Formula	Space group	Case	Method	Remark	Result
LiZn$_{2}$AlS$_{4}$	Pc	-	r²SCAN+rVV10	-	rigidity modulus 29 GPa; modulus of elasticity 76 GPa
La3Sb2Se3	P21/m	(001) surface	r²SCAN	on (001), next to La and Se	H$_{2}$ dissociation barrier relative to the adsorbed molecule at the r2SCAN level 1.81 eV; kinetic barrier to dissociative adsorption of H$_{2}$ gas with the r2SCAN meta-GGA 1.71 eV; DFT-r2SCAN energy of side-by-side H$_{2}$ dissociation products 1.70 eV; DFT-r2SCAN transition-state energy for bond cleavage in H$_{2}$ 1.71 eV
Zr15Ag2Hg2Sb	R-3m	(20-25) surface	r²SCAN+rVV10	-	workfunction 4.07 eV
HoWO$_{4}$Cl	P4/nmm	-	r²SCAN	4f levels left out	calculated direct band gap 4.72 eV